HSE gives tetragonal Cs2AuCl (P4/mmm) a calculated band gap of 2.63 eV.

r²SCAN predicts that cubic GdN3Se (Pm-3m) has a density of 8.18 g/cm³, an energy above competing phases of 1402 meV/atom, a cohesive energy of 3.76 eV/atom and a states at Fermi level of 0.35 per eV per atom.

DD-RSH-CAM with spin-orbit coupling predicts that tetragonal LiCd2AlS4 (I-4) has a calculated band gap of 4.25 eV.

r2SCAN+U predicts that triclinic Fe5Ti3O12 (P1) has a formation energy of -2.36 eV/atom.

r2SCAN+U gives triclinic NiFeF6 (P-1) a largest atomic moment of 4.02 μB, a magnetisation of 0.00 T and a lead of parallel spins over the best other order of -32 meV per magnetic atom.

r²SCAN gives rhombohedral Li9Mn4Ti3O16 (R3) a formation energy of -2.52 eV/atom.

r2SCAN+U predicts that monoclinic Cr3O8 (P2_1/c) has a volume of 14.0 Å³/atom.

a study of an altermagnet's splitting in HSE06 (with r2SCAN's k-mesh correction) predicts that TlCrO3 (Pnma) has a mean altermagnetic splitting in HSE06 of 0.029 eV.

r2SCAN+U gives MoSi2O5(AsO4) (Pc) a calculated least direct gap of 2.55 eV.

r²SCAN gives EuSeO3 (P-1) a largest atomic moment of 6.70 μB, a magnetisation of 0.93 T and a lead of parallel spins over the best other order of 1 meV per magnetic atom.

HSE gives tetragonal CaB2C2 (I4/mcm) a calculated least direct gap of 1.68 eV.

r²SCAN gives rhombohedral CaVO2 (R-3m) a calculated least direct gap of 1.98 eV.